Computed values

When TaNiCo2Cu2 (Imm2) is calculated with DFT (LDA) (remark: doubtful: it includes the strain energy of another functional's geometry), the enthalpy of mixing ΔH_mix from the F-43m end members TaNiCu4 and TaNiCo4 is 40.82 meV/atom.